DFT results

| Formula | Symmetry | Theory | Result |
|---|---|---|---|
| Fe3Ni5 | Cmmm | r2SCAN | total magnetic moment per atom 1.55 Bohr magnetons per atom |
| AlAuRh2 | P4/mmm | r2SCAN | energy width ΔE of the hyperbolic window 0.00 eV; ⟨ε_2^inter⟩ (800–2500 nm) 28 |